V_O defect in amorphous In-Ga-Sn oxide, In/Ga/Sn = 4/1/1, avg. over sites by DFT-r2SCAN (remark: a learned potential made the glass; not checked against measurements; the RPA puts such levels lower in energy; leaves out sites that trap nothing, so probably too deep for the whole film; some of its traps are shallow in r2SCAN, and may ionise in a larger cell) -> (+2/0) charge transition level below the CBM -0.67 eV, E_CBM − ε(+2/0), with any energy-lowering hop made in each charge state -0.94 eV, E_CBM − E(+2/0) with both charge states at the same site -0.42 eV
O vacancy holding one H in amorphous In-Sb oxide (In:Sb = 5:1), avg. over sites by HSE06 (relaxed in HSE06) (remark: a learned potential made the glass; not checked against measurements; the RPA puts such levels lower in energy; some of its traps are shallow in r2SCAN, and may ionise in a larger cell) -> (+1/−1) charge transition level below the CBM -0.75 eV, E_CBM − ε(+1/-1), with any energy-lowering hop made in each charge state -1.10 eV
3R-MoS2 (R3m), Cl on S's site, on the 3a site with 3 Mo neighbours at a mean 2.40 Å by DFT-HSE06 (remark: a charge may not be stable; this method missed its lab check) -> (0/−1) charge transition level below the CBM 0.01 eV
an O vacancy in amorphous Ga-Sn oxide (Ga:Sn = 1:1), mean over sites by DFT-HSE06 (remark: a learned potential made the glass; not checked against measurements; the RPA puts such levels lower in energy; some of its traps are shallow in r2SCAN, and may ionise in a larger cell; at some sites another trap is over 1 eV lower) -> (+2/0) charge transition level below the CBM -0.06 eV, E_CBM − ε(+2/0), with any energy-lowering hop made in each charge state -0.16 eV, E_CBM − E(+2/0) with both charge states at the same site 0.16 eV
Cl_O defect in a-In-Ga-O (In/Ga = 1/2), avg. over sites by HISS (remark: a learned potential made the glass; not checked against measurements; some of its traps are shallow in r2SCAN, and may ionise in a larger cell) -> (+1/−1) charge transition level below the CBM -0.27 eV
substitutional chlorine impurity (Cl_O) in amorphous InGaZnO4, O site with d(O–Zn) = 1.91 Å and d(O–In) = 2.16, 2.16, 2.29 Å in the defect-free cell by DFT-HSE06 (remark: a learned potential made the glass; not checked against measurements; one site in one model; one of its charges may have a lower form) -> (+1/−1) charge transition level below the CBM -1.01 eV
O interstitial in an amorphous In-Zn mixed oxide (In:Zn = 1:2 by moles of metal), avg. over sites by DFT-HSE06 (remark: a learned potential made the glass; not checked against measurements, and a related check on crystals missed; the RPA puts such levels lower in energy) -> (0/−2) charge transition level below the CBM 0.73 eV
O interstitial in an amorphous Ga-Zn mixed oxide (Ga:Zn = 1:1 by moles of metal), site hosting a peroxide anion at net defect charge 0, cation–O distances 1.93 Å (Ga) and 2.02 Å (Zn) for one atom, 1.96 and 1.96 Å (both Zn) for the other by HSE06 (relaxed in HSE06) (remark: a learned potential made the glass; not checked against measurements, and a related check on crystals missed; one site in one model; may include the glass's own relaxation) -> (0/−1) charge transition level below the CBM 1.25 eV, (−1/−2) charge transition level below the CBM 1.61 eV, (0/−2) charge transition level above the VBM 1.74 eV, (0/−1) charge transition level above the VBM 1.92 eV, (−1/−2) charge transition level above the VBM 1.56 eV
an interstitial O2 molecule in amorphous In-Ga oxide (In:Ga = 1:5), at a site beside a void where it rests at charge 0 as a triplet O2 molecule, with O bonded to no metal, and O bonded to no metal by HISS (remark: a learned potential made the glass; not checked against measurements, and a related check on crystals missed; one site in one model) -> (0/−2) charge transition level below the CBM 1.06 eV, (0/−1) charge transition level below the CBM 0.93 eV, (−1/−2) charge transition level below the CBM 1.20 eV
F on O's site in amorphous In-Ga-Zn oxide (In:Ga:Zn = 3:1:1), at an O site originally bonded to In at 2.06 Å, In at 2.06 Å, In at 2.17 Å by HSE06 (relaxed in HSE06) (remark: a learned potential made the glass; not checked against measurements; one site in one model; one of its charges may have a lower form; it settled at another place or with other bonds; includes a lasting rearrangement of the glass) -> (+1/−1) charge transition level below the CBM -0.56 eV